First-principles data

- ordered NbGe0.25Sn0.75 (space group #215): DFT-PBEsol calculated electronic band gap 0.00 eV
- Hf2C (space group P-3m1): r2SCAN-L calculated electronic band gap 0.00 eV
- InCu2Au (space group #47), at the lattice parameters of AuAg2In: hybrid DFT (HSE06) calculated electronic band gap 0.00 eV
- TiSi3C4 (space group #115), at 4 GPa: DD-r2SCANH calculated electronic band gap 1.90 eV